Calculated properties

[DFT (r2SCAN)] CaFeAl₃ (Pm-3m): electronic density of states at the Fermi level N(EF) = 0.22 per eV per atom